DFT results

| formula | symmetry | method | shortest distance from Si to its first shell of neighbours [Å] | longest distance from Si to its first shell of neighbours [Å] |
|---|---|---|---|---|
| Ge3Si3N8 | C2 | PBE | 1.740 | 1.771 |
| SnSi2O6 | C2 | PBE | 1.638 | 1.652 |